## CoGe2Ni (space group Pmc21, no. 26), (100)-plane biaxial strain: +1%
PBE results
volume per atom: 13.5 Å3/atom

## CoNiPtRu (space group Pmm2, no. 25)
PBEsol results
theoretical density: 13.98 g/cm^3
mean nearest-neighbor separation: 2.527 Å
lattice parameter along the a axis: 2.625 Å
lattice parameter b: 3.537 Å
c: 5.292 Å
mean distance between the ruthenium site and the 12 closest atoms: 2.566 Å

## α-O2Te
PBEsol results
lattice parameter along the a axis: 4.821 Å
c: 7.447 Å
theoretical density: 6.125 g/cm^3
experiment: a = 4.812, c = 7.616 Å (α (paratellurite), Guinier X-ray powder diffraction), density = 5.9 g/cm³ (paratellurite, single crystal, 293 K)

## Hg2Se3Zn (space group I-4m2, no. 119)
PBEsol results
bulk modulus: 55 GPa

## Cu2InScO4 (space group C2/m), on the lattice of Cu2InAlO4
AM05+U results
remark: doubtful
hole effective mass (harmonic mean over directions): 2.586 m0

## GeSnSi4N8 (space group P1), +2.4% uniaxial strain along [100]
PBEsol results
electron effective mass: 0.33 m0

## PdPtSi (space group F-43m, no. 216)
SevenNet-0 (machine-learned potential) results
bulk modulus: 180 GPa

## MgO4Zn3 (space group Pc, no. 7)
PBE results
formation energy: -1.74 eV per atom